Within RPBE on r2SCAN geometries, Rh dissolved in hexagonal WC (tungsten carbide) in P-6m2 (rich limits set by the pure elements or spontaneous vacancies, ignoring other compounds) (remark: the same calculation in r2SCAN missed its lab check; this route is in doubt) is found to have an equilibrium activation energy for diffusion by the C vacancy mechanism, relative to its most stable site (W-rich limit) of 9.21 eV and a C-rich equilibrium activation enthalpy of diffusion via V_C, with its most stable site as the zero of energy of 10.42 eV.